Calculated properties

Q: What does DFT-PBEsol give for orthorhombic Co₆Fe₃Al₂In (space group Immm, No. 71) (-1.5% [100] uniaxial strain)?
A: The density of states within about 0.4 eV of the Fermi level is 0.507 states/eV per atom, the spin polarisation near the Fermi level is -13.11 %, the largest spin moment on one atom is 2.780 μB, the energy relative to the unstrained cell is 2.169 meV/atom and the uniaxial stress, positive in tension is -3.808 GPa.

Task: estimate the MS0 result for orthorhombic Al₈SiCN₄S₂ (space group Amm2, No. 38) (-1.5% [100] uniaxial strain).
Answer: density of states within about 0.4 eV of the Fermi level 0.111 states/eV per atom

Task: estimate the TASK result for Sn4Ta4TeSe3 (space group I4mm) (-1% biaxial strain in the (001) plane).
Answer: density of states within about 0.4 eV of the Fermi level 0.369 states/eV per atom

Q: What does r2SCAN+D3(BJ)-ATM+SOC give for Si3C2Sn (space group P3m1) (+0.75% biaxial strain in the (0001) plane)?
A: The density of states within about 0.4 eV of the Fermi level is 0.101 states/eV per atom, the energy relative to the unstrained cell is 1.607 meV/atom and the mean in-plane stress, positive in tension is 2.189 GPa.

Q: What does DFT-PBEsol give for Co2Au10InSn3 (space group Cm) (no spin)?
A: The density of states within about 0.4 eV of the Fermi level is 0.593 states/eV per atom and the energy relative to the ferromagnetic start is 34.49 meV per Co atom.

Task: estimate the rVV10 result for monoclinic ordered MoReS₂.₅Te₀.₅Se (space group Pm, No. 6) (+0.5% [100] uniaxial strain).
Answer: density of states within about 0.4 eV of the Fermi level 0.467 states/eV per atom, energy relative to the unstrained cell 0.188 meV/atom and uniaxial stress, positive in tension 0.541 GPa

Q: What does WC give for orthorhombic AgAlTe₂ (space group Amm2, No. 38)?
A: The density of states within about 0.4 eV of the Fermi level is 0.206 states/eV per atom.

Task: estimate the DFT (LDA) result for rhombohedral SnIn₆Te₁₀ (space group R3̄m, No. 166).
Answer: density of states within about 0.4 eV of the Fermi level 0.401 states/eV per atom

Task: estimate the rev-vdW-DF2 result for hexagonal NbMoSeTe₃ (space group P6̄m2, No. 187).
Answer: density of states within about 0.4 eV of the Fermi level 0.541 states/eV per atom

Q: What does rev-vdW-DF2 give for SnTeSe (space group P3m1)?
A: The density of states within about 0.4 eV of the Fermi level is 0.429 states/eV per atom.

Q: What does hybrid DFT (HSE06) give for orthorhombic FeCo₁₀Ni (space group Pmm2, No. 25) (at 20 GPa)?
A: The density of states within about 0.4 eV of the Fermi level is 0.318 states/eV per atom, the spin polarisation near the Fermi level is -38.16 % and the largest spin moment on one atom is 3.146 μB.

Q: What does r2SCAN-L give for orthorhombic Sc₂Hf₂Pd₉Pt₃ (space group Fmm2, No. 42)?
A: The density of states within about 0.4 eV of the Fermi level is 0.463 states/eV per atom.

Task: estimate the DFT (r2SCAN) result for SrBaHfVO6 (space group F-43m) (spins ferromagnetic).
Answer: density of states within about 0.4 eV of the Fermi level 0.289 states/eV per atom, spin polarisation near the Fermi level 99.97 % and largest spin moment on one atom 0.832 μB

Q: What does DFT-PBEsol give for cubic Co₈Fe₄AlSi₃ (space group Pm3̄m, No. 221) (biaxially strained by +1.5% in the (001) plane)?
A: The density of states within about 0.4 eV of the Fermi level is 1.002 states/eV per atom, the spin polarisation near the Fermi level is -63.16 %, the largest spin moment on one atom is 2.733 μB, the energy relative to the unstrained cell is 3.861 meV/atom and the mean in-plane stress, positive in tension is 4.051 GPa.

Task: estimate the DFT (r2SCAN) result for cubic LuLi₆Se₈ (space group Fm3̄m, No. 225).
Answer: density of states within about 0.4 eV of the Fermi level 0.945 states/eV per atom

Task: estimate the DFT (LDA) result for Ga5AlN3As3 (space group P3m1).
Answer: density of states within about 0.4 eV of the Fermi level 0.116 states/eV per atom

Task: estimate the DFT (r2SCAN) result for tetragonal Sc₂IrCo (space group P4/mmm, No. 123) (P4/mmm configuration, 33% heteroatomic pairs).
Answer: density of states within about 0.4 eV of the Fermi level 0.278 states/eV per atom, spin polarisation near the Fermi level 26.82 % and largest spin moment on one atom 1.111 μB

Q: What does r2SCAN+SOC give for orthorhombic ordered Ir₂Si₀.₅Ge₀.₅ (space group Pmn2₁, No. 31)?
A: The density of states within about 0.4 eV of the Fermi level is 0.490 states/eV per atom.

Q: What does DFT-PBEsol give for orthorhombic Pt₂Ni₂AgRu₃ (space group Pmm2, No. 25) (remark: doubtful: it relaxed to a cell whose proportions differ from the given one's by over 8%)?
A: The density of states within about 0.4 eV of the Fermi level is 1.226 states/eV per atom and the energy relative to the I4mm order is -69.73 meV/atom.

Q: What does hybrid DFT (HSE06) give for triclinic ordered SrMgZn₀.₅Hg₁.₅Si₂ (space group P1, No. 1) (Cm configuration, 39% heteroatomic pairs)?
A: The density of states within about 0.4 eV of the Fermi level is 0.128 states/eV per atom.

Q: What does rMS-RPBEl give for Pt3PdTe8 (space group R-3m) (on the lattice of Pt3PdSe8)?
A: The density of states within about 0.4 eV of the Fermi level is 0.437 states/eV per atom.

Q: What does DFT (r2SCAN) give for tetragonal Sr₂HfNiO₆ (space group P4/mmm, No. 123) (P4/mmm configuration, 67% heteroatomic pairs)?
A: The density of states within about 0.4 eV of the Fermi level is 0.511 states/eV per atom and the energy relative to the Fm-3m order is 36.24 meV/atom.

Task: estimate the DFT (r2SCAN) result for Pd2AlSn (space group P21/c).
Answer: density of states within about 0.4 eV of the Fermi level 0.267 states/eV per atom

Task: estimate the DFT-PBEsol result for cubic MnPdNi₄ (space group F4̄3m, No. 216) (all spins aligned parallel).
Answer: density of states within about 0.4 eV of the Fermi level 1.476 states/eV per atom and largest spin moment on one atom 3.624 μB